{"formula": "lanthanum niobium oxide (LaNb4O6)", "sg": "P4/mmm, no. 123", "xc": "DFT (r2SCAN)", "bulk modulus [GPa]": 217}
{"formula": "silver molybdenum sulfide (AgMo6S8)", "sg": "R-3, no. 148", "xc": "DFT (r2SCAN)", "bulk modulus [GPa]": 82}
{"formula": "La-Pt-Zn compound La2Pt6Zn", "sg": "P-3m1, no. 164", "xc": "DFT (r2SCAN)", "bulk modulus [GPa]": 150}
{"formula": "zirconium disulfate", "sg": "Pnma, no. 62", "xc": "DFT (r2SCAN)", "bulk modulus [GPa]": 83}
{"formula": "Ga-Al compound GaAl", "sg": "P-1, no. 2", "xc": "DFT (r2SCAN)", "bulk modulus [GPa]": 74}
{"formula": "CoMn2Ti2S8", "sg": "C2/m", "xc": "DFT (r2SCAN)", "bulk modulus [GPa]": 62}
{"formula": "Sc-Zr-Co compound Sc4ZrCo", "sg": "C2/m, no. 12", "xc": "DFT (r2SCAN)", "bulk modulus [GPa]": 66}
{"formula": "scandium sesquiselenide", "sg": "P21/m, no. 11", "xc": "r2SCAN+rVV10", "bulk modulus [GPa]": 48}
{"formula": "Ni-Cu-In compound NiCuIn4", "sg": "P4/mmm, no. 123", "xc": "DFT (r2SCAN)", "bulk modulus [GPa]": 82}
{"formula": "C4H16B2N2", "sg": "P-1, no. 2", "xc": "r2SCAN+rVV10", "bulk modulus [GPa]": 10}
{"formula": "Ag3Sc3HfS8", "sg": "C2/m", "xc": "DFT (r2SCAN)", "bulk modulus [GPa]": 36}
{"formula": "magnesium hafnium indium nitride (MgHf4InN2)", "sg": "P-6m2, no. 187", "xc": "DFT (r2SCAN)", "bulk modulus [GPa]": 135}
{"formula": "Fe-Ru-Al compound Fe5RuAl6", "sg": "P2/m, no. 10", "xc": "DFT (r2SCAN)", "bulk modulus [GPa]": 144}
{"formula": "calcium lanthanum silver germanide (Ca2LaAg2Ge2)", "sg": "R-3m, no. 166", "xc": "DFT (r2SCAN)", "bulk modulus [GPa]": 49}
{"formula": "barium tungsten sulfide (BaWS4)", "sg": "P21/c, no. 14", "xc": "r2SCAN+rVV10", "bulk modulus [GPa]": 29}
{"formula": "Be2(BO3)(OH)·H2O", "sg": "P1, no. 1", "xc": "r2SCAN+rVV10", "bulk modulus [GPa]": 81}